First-principles data

According to rev-vdW-DF2, CCHCHCHCHC(a) → CCHCHCHCC(a) + H(a) on the Pt(111) facet (remark: this method missed its lab check) has an activation barrier from the adsorbed reactant of 1.27 eV. According to r2SCAN+rVV10//rev-vdW-DF2, the reaction Ru(cymene)(chd)* → Ru(cymene)* + chd* on Ru(10-15) precovered with 0.6 cymene per nm² (1.69 nm² cell, chd: 1,3-cyclohexadiene, cymene: p-cymene) (remark: the same calculation in rev-vdW-DF2 missed its lab check on clean surfaces' barriers; an adsorbate's ring lies on the surface, and has nearly left its metal; it may split as it lands; the barrier may be far too high, as the path may not begin at the reactant's lowest pose; the layer rearranges into a higher form than its reference, and a lower one may exist; close to its periodic image, so may depend on the cell's size; the search may have missed a lower arrangement of the layer) has an activation barrier from the adsorbed reactant of 0.99 eV. At the optB88-vdW//rev-vdW-DF2 level, the reaction Ta(NH2)Br5* → Ta(HBr)(NH)Br4* on N-terminated ε-TaN(10-11) (remark: the same calculation in rev-vdW-DF2 missed its lab check; only an estimate, as no saddle converged; the top lies below the separated reactants or products) shows an activation barrier from the adsorbed reactant of 0.82 eV. According to rev-vdW-DF2, the reaction RhCp(CO)2* → Rh(cyclo[CCHCHCHCH])(CO)2* + H* on Rh(211) precovered with 1.7 (Cp) per nm² (A = 1.78 nm²) (remark: this method missed its lab check on clean surfaces' barriers; the layer rearranges into a higher form than its reference, and a lower one may exist; an adsorbate's ring lies on the surface, and has nearly left its metal; the search may have missed a lower arrangement of the layer; the barrier may be too low, as DFT didn't follow the whole path; DFT didn't follow the whole path; the saddle is mainly another motion than the bond's breaking) has an activation barrier from the adsorbed reactant of 0.64 eV. According to rev-vdW-DF2, the reaction Ru(tmm)(CO)3* → Ru(CO)3* + tmm* on Al-terminated RuAl(100) precovered with 3.1 CH3CH(CH2)CH3 per nm² (1.61 nm² cell, tmm: trimethylenemethane) (remark: this method missed its lab check on clean surfaces' barriers; only an estimate, as no saddle converged) has an activation barrier from the adsorbed reactant of 2.87 eV and an energy of the transition state relative to the gas-phase reactant of 1.88 eV. At the rev-vdW-DF2 level, CH3CH2CH2CH(a) → CH3CH2CH2C(a) + H(a) on the Ir(100) facet (remark: this method missed its lab check) shows an activation barrier from the adsorbed reactant of 0.17 eV. According to RPBE//rev-vdW-DF2, SiH2I2* → SiH2I* + I* on Co/Si-terminated CoSi(100) with 3.4 preadsorbed CO per nm² (A = 1.17 nm²) (remark: an adsorbed state may be short-lived) has an activation barrier from the adsorbed reactant of 0.40 eV. At the RPBE//rev-vdW-DF2 level, the reaction Pt(CH3)3(Cp)* → Pt(cyclo[CCHCHCHCH])(CH3)3* + H* on Si-terminated PtSi(011) (axes b < a < c) precovered with 2.5 H per nm² (1.58 nm² cell) (remark: the reactant is unbound in this method, so this means little) shows an activation barrier from the adsorbed reactant of 0.88 eV. At the r2SCAN+rVV10//rev-vdW-DF2 level, the elementary step SiH3N(CH3)2* → SiH2N(CH3)2* + H* on the Si-precovered (7.6 per nm²) Si-terminated IrSi(011) surface, axes b < a < c (A = 1.57 nm²) (remark: the same calculation in rev-vdW-DF2 missed its lab check on clean surfaces' barriers) shows an activation barrier from the adsorbed reactant of 0.23 eV and an energy of the transition state relative to the gas-phase reactant of -0.86 eV. At the optB88-vdW//rev-vdW-DF2 level, the reaction Al(dmap)Cl2* → AlCl2* + dmap* on Al/Cu-terminated θ-CuAl2(101) (dmap: 1-dimethylamino-2-propoxide) (remark: the same calculation in rev-vdW-DF2 missed its lab check) shows an activation barrier from the adsorbed reactant of 1.42 eV and an energy of the transition state relative to the gas-phase reactant of -0.36 eV. According to r2SCAN+rVV10//rev-vdW-DF2, the splitting of surface-bound SiH3N(CH3)2 into adsorbed SiH2N(CH3)2 and one hydrogen adatom on the silicon-terminated (110) face of Mo3Si precovered with 14.8 fluorine atoms per square nanometer (A = 1.35 nm²) (remark: the same calculation in rev-vdW-DF2 missed its lab check on clean surfaces' barriers; the surface itself rearranges; the layer rearranges into a lower form than its reference; an adsorbed state may be short-lived; it may split as it lands; counts from the reactant's rearranged layer; the top may be too high, as its layer is in a higher form than the reactant's; may include a further rebuilding of the surface; the saddle is mainly another motion than the bond's breaking) has an activation barrier from the adsorbed reactant of 0.79 eV. At the r2SCAN+rVV10//rev-vdW-DF2 level, the reaction HfCp2Cl2* → HfCp2Cl* + Cl* on Hf/N-terminated HfN(100) (remark: the same calculation in rev-vdW-DF2 missed its lab check; the saddle has no imaginary mode on a rigid slab) shows an activation barrier from the adsorbed reactant of 0.57 eV and an energy of the transition state relative to the gas-phase reactant of -1.69 eV. According to RPBE//rev-vdW-DF2, N atom transfer from adsorbed HCN to the Al-terminated NiAl(100) surface, leaving CH* has an activation barrier from the adsorbed reactant of 1.36 eV and an energy of the transition state relative to the gas-phase reactant of -0.35 eV. According to RPBE//rev-vdW-DF2, the surface reaction MoOCl4* → MoOCl3* + Cl* on silicon-terminated tetragonal MoSi2(112) precovered with 6.5 CH3/nm² (A = 1.24 nm²) (remark: the surface itself rearranges; the layer rearranges into a higher form than its reference, and a lower one may exist; an adsorbed state may be short-lived; the layer has a lower arrangement that the search missed; the barrier may be too high, as the path starts above the reactants' lowest state; may include a further rebuilding of the surface; the reactant is unbound in this method, so this means little) has an activation barrier from the adsorbed reactant of 0.68 eV. At the optB88-vdW//rev-vdW-DF2 level, the reaction SiCH3* → CH3* + Si* on Si/Ti-terminated C54-TiSi2(131) (axes a < b < c) (remark: the same calculation in rev-vdW-DF2 missed its lab check) shows an activation barrier from the adsorbed reactant of 0.54 eV. According to RPBE//rev-vdW-DF2, the reaction dmap* → CH3N(CH3)CH2C(CH3)O* + H* on Ni-terminated δ-Ni2Si(100) (axes b < a < c) precovered with 15.3 Si per nm² (1.05 nm² cell, dmap: 1-dimethylamino-2-propoxide) (remark: a structure isn't fully relaxed) has an activation barrier from the adsorbed reactant of 2.04 eV and an energy of the transition state less that on the clean surface, both relative to the gas of 0.78 eV.